compound; space group; case; method; remark; result; experimental value
cobalt selenide (CoSe); P6_3/mmc, #194; pressurized to 1.5 GPa; DFT (PBE); -; lowest optical phonon at the zone centre (negative if imaginary) 98.21 cm⁻¹; -
cadmium telluride (CdTe); -; ε_biax = +3% in the (111) plane, all other strains zero; PET-MAD-S 1.6+D3(BJ) (machine-learned potential); -; lowest optical phonon at the zone centre (negative if imaginary) 124.3 cm⁻¹; -
platinum silicide (Pt2Si3); P6_3/mmc, #194; biaxially strained by -0.75% in the (0001) plane; DFT (PBE); -; lowest optical phonon at the zone centre (negative if imaginary) -26.09 cm⁻¹; -
ordered CdS0.5Se0.375Te0.125; P3m1, #156; -; MACE-MPA-0 (machine-learned potential); -; lowest optical phonon at the zone centre (negative if imaginary) 16.63 cm⁻¹; -
orthorhombic RuB2; -; -1.6% [100] uniaxial strain; DFT (PBEsol); -; lowest optical phonon at the zone centre (negative if imaginary) 141.6 cm⁻¹; -
SnCuO2; P4mm; -; DFT (LDA); -; lowest optical phonon at the zone centre (negative if imaginary) 157.5 cm⁻¹; -
hafnium tin oxide (HfSnO4); Cmmm, #65; -; DFT (PBE); -; lowest optical phonon at the zone centre (negative if imaginary) 118.9 cm⁻¹; -
cubic SrNbO3; -; pressurized to 5 GPa; DFT (PBE); doubtful; lowest optical phonon at the zone centre (negative if imaginary) 97.77 cm⁻¹; -
spinel ZnRh2O4; -; -; DFT (PBEsol); -; "lowest optical phonon at the zone centre (negative if imaginary) 164.4 cm⁻¹; birefringence (extraordinary less ordinary index) 0.000"; -
vanadium fluoride (VF2); P4_2/mnm, #136; biaxially strained by +1% in the (001) plane; DFT (PBE); -; lowest optical phonon at the zone centre (negative if imaginary) 79.52 cm⁻¹; -
scandium indium aluminum oxide (ScInAl2O6); P-3m1, #164; -; DFT (PBEsol); -; "lowest optical phonon at the zone centre (negative if imaginary) 109.5 cm⁻¹; mean electronic relative permittivity 4.027; long-wavelength refractive index (mean over directions) 2.007; birefringence (extraordinary less ordinary index) -0.068"; -
ordered RuGe0.5Si0.5; P2_1, #4; -; SevenNet-l3i5 (machine-learned potential); -; lowest optical phonon at the zone centre (negative if imaginary) 99.02 cm⁻¹; -
GeSi5; Imm2; +1% uniaxial strain along [001]; GFN1-xTB (tight binding); -; lowest optical phonon at the zone centre (negative if imaginary) 100.9 cm⁻¹; -
scandium indium gallium nitride (Sc4InGaN6); C2/m, #12; -; PET-OMat-S+D3(BJ) (machine-learned potential); -; lowest optical phonon at the zone centre (negative if imaginary) 100.0 cm⁻¹; -
trigonal Se; -; -; DFT (LDA); doubtful: it relaxed to a cell whose proportions differ from the given one's by over 8%; lowest optical phonon at the zone centre (negative if imaginary) 135.3 cm⁻¹; -
gallium antimonide (GaSb); -; biaxially strained by -3% in the (111) plane; CHGNet 0.3.0+D3(BJ) (machine-learned potential); -; lowest optical phonon at the zone centre (negative if imaginary) 133.9 cm⁻¹; -
L12 Cu3Ag; -; biaxially strained by +1% in the (001) plane; DFT (r2SCAN); -; lowest optical phonon at the zone centre (negative if imaginary) 128.5 cm⁻¹; -
γ-CuTi-type TiAg; -; -; DFT (PBEsol); -; lowest optical phonon at the zone centre (negative if imaginary) 142.6 cm⁻¹; -
CsH2PO4; P2_1/m, #11; -3% [001] uniaxial strain; DFT (PBEsol); -; "lowest optical phonon at the zone centre (negative if imaginary) -405.4 cm⁻¹; mean electronic relative permittivity 2.468; long-wavelength refractive index (mean over directions) 1.571"; unstrained CsH2PO4 (P21/m): refractive index 1.524 (at 589 nm, greatest principal value, optical microscopy)
barium silver oxide (BaAg2O2); P-3m1, #164; -; SevenNet-l3i5 (machine-learned potential); -; lowest optical phonon at the zone centre (negative if imaginary) 38.94 cm⁻¹; -
Ga4SeS3; P3m1; -; PBE+D3(BJ); -; "lowest optical phonon at the zone centre (negative if imaginary) 21.01 cm⁻¹; mean electronic relative permittivity 6.846; long-wavelength refractive index (mean over directions) 2.616"; -
InAlAsBi; Pmm2; -; DFT (PBE); -; lowest optical phonon at the zone centre (negative if imaginary) 42.46 cm⁻¹; -
LaAsS3; P2_1/m, #11; -; PET-MAD-S 1.6 (machine-learned potential); -; lowest optical phonon at the zone centre (negative if imaginary) 43.89 cm⁻¹; -
lithium indium oxide (LiInO2); I4_1/amd, #141; -2% [001] uniaxial strain; DFT (PBE); -; lowest optical phonon at the zone centre (negative if imaginary) 134.9 cm⁻¹; -
cubic perovskite CaSnO3; -; -; PW91; -; lowest optical phonon at the zone centre (negative if imaginary) -144.0 cm⁻¹; -
intermetallic TiW2AlCo8; P3m1, #156; -; SevenNet-l3i5 (machine-learned potential); -; lowest optical phonon at the zone centre (negative if imaginary) 29.15 cm⁻¹; -
MgZn3O4; P3m1; -2.4% biaxial strain in the (0001) plane; DFT (PBE); -; lowest optical phonon at the zone centre (negative if imaginary) 72.74 cm⁻¹; -
WSeTe; -; sheet, -2% biaxial strain in its plane; Stillinger-Weber (force field); -; lowest optical phonon at the zone centre (negative if imaginary) 131.6 cm⁻¹; -
lutetium niobium oxide (LuNbO4); P-4m2, #115; -; PET-OMat-S (machine-learned potential); -; lowest optical phonon at the zone centre (negative if imaginary) -168.6 cm⁻¹; -
lithium chromium selenide (Li2CrSe2); P-4m2, #115; -; DFT (r2SCAN); -; lowest optical phonon at the zone centre (negative if imaginary) 100.4 cm⁻¹; -
SnSi5C6; P3m1, #156; pressurized to 1.5 GPa; DFT (PBEsol); -; lowest optical phonon at the zone centre (negative if imaginary) 89.60 cm⁻¹; -
ScBCO; -; two-dimensional crystal; SevenNet-l3i5 (machine-learned potential); -; lowest optical phonon at the zone centre (negative if imaginary) -69.16 cm⁻¹; -